DFT results

With r2SCAN+rVV10, we obtain for a surface Al atom (bonded to 6 O; 1.5 Å below the surface's top heavy atom; one of 5 alike) of α-Al$_2$O$_3$(1-102) after hydroxylation, with 4.1 OH/nm² in terminal and 4.1 OH/nm² in bridging positions a shortest Al–O bond length of 1.79 Å and a distance from Al to its farthest bonded O neighbor of 2.13 Å.